(0001) NiCoMnMo₄B₇N₇Se₂S₆Cl₆ surface (P3, No. 143) / r2SCAN+rVV10 / surface energy γ: 0.1 J/m²
Ni3Pd4Ga (Im-3m), (110) surface, no spin / GGA-PBEsol / surface energy γ: 1.8 J/m²
(001) BaMgZnP₂ surface (Pnma, No. 62) / r²SCAN / surface energy γ: 0.7 J/m²
(001) YSiO₂N surface (Pnma, No. 62) / r²SCAN / surface energy γ: 1.3 J/m²
K2Cu2TiTe4 (P42/mcm), (001) surface / r²SCAN / surface energy γ: 0.2 J/m²
(001) Ca₂Fe₃IrSi₄ surface (P1, No. 1) / r²SCAN / surface energy γ: 1.4 J/m²
(321) Cu₃CdAs₄ surface (I4̄2m, No. 121) / r2SCAN+rVV10 (remark: perhaps lowered by a distortion) / surface energy γ: 0.3 J/m²
(001) ordered CoAs₀.₅P₀.₅ surface (P2₁/m, No. 11) / r²SCAN / surface energy γ: 0.9 J/m²
(100) Ba₄Sb₂Se surface (I4̄2d, No. 122) / r2SCAN+rVV10 (remark: may be polar) / surface energy γ: 0.8 J/m²
(112̄3) Zr₃O surface (R3̄m, No. 166) / r²SCAN / surface energy γ: 1.8 J/m²
(213̄1) Hf₂Mn₃Al surface (R3̄m, No. 166) / r²SCAN / surface energy γ: 2.2 J/m²
(112̄0) Nb₂V₃Ge surface (R3̄m, No. 166) / GGA-PBEsol / surface energy γ: 2.5 J/m²
(211) MoMn surface (Fd3̄m, No. 227) / GGA-PBEsol / surface energy γ: 3.2 J/m²
Pr4Mn8GeSi3C4 (Pmm2), (100) surface / r²SCAN / surface energy γ: 1.8 J/m²
(103) Cu₂ZnCr₈TiS₁₆ surface (P4̄m2, No. 115) / r²SCAN (remark: may be polar) / surface energy γ: 0.8 J/m²
(111) ordered CsSn₀.₅Ge₀.₅Cl₃ surface (Fm3̄m, No. 225) / r²SCAN (remark: may be polar) / surface energy γ: 0.3 J/m²
(101̄1) Hf₃TaSb₄ surface (R3, No. 146) / r²SCAN / surface energy γ: 1.1 J/m²
(213̄0) Li₃LaAs₂ surface (P6₃mc, No. 186) / r²SCAN (remark: perhaps lowered by a distortion) / surface energy γ: 0.7 J/m²
(001) Cu₅Ga₃ surface (Pmm2, No. 25) / GGA-PBEsol / surface energy γ: 1.0 J/m²
(100) TaMoC surface (C2/m, No. 12) / r²SCAN / surface energy γ: 2.8 J/m²
(011̄2) CdI2-type CoBr₂ surface / r2SCAN+rVV10 / surface energy γ: 0.4 J/m²
MnTc3O8 (C2/m), (310) surface / r²SCAN / surface energy γ: 1.6 J/m²
(331) ordered In₀.₁₂₅Ga₀.₈₇₅As surface (F4̄3m, No. 216) / r²SCAN (remark: may be polar) / surface energy γ: 0.9 J/m²
LiAlH4 (P21212), (010) surface / r²SCAN / surface energy γ: 0.4 J/m²
V9Mn12InGa2 (I4/mmm), (110) surface / r²SCAN / surface energy γ: 1.9 J/m²
Ba2SrIrO6 (C2/m), (001) surface / r²SCAN / surface energy γ: 1.0 J/m²
(112) Ag₃In(PO₄)₂ surface (C2/m, No. 12) / r²SCAN / surface energy γ: 0.6 J/m²
(100) AgCo₃Ru₄O₁₂ surface (Im3̄, No. 204) / r²SCAN / surface energy γ: 1.5 J/m²
(112) Mo₂Si surface (I4/mcm, No. 140) / r²SCAN / surface energy γ: 2.5 J/m²
Ba3SiO (Pnma), (001) surface / r2SCAN+rVV10 / surface energy γ: 0.6 J/m²
(110) MgMnNi₄ surface (F4̄3m, No. 216) / r²SCAN / surface energy γ: 2.0 J/m²
(011) TlMgGaF₆ surface (Imma, No. 74) / r²SCAN / surface energy γ: 0.7 J/m²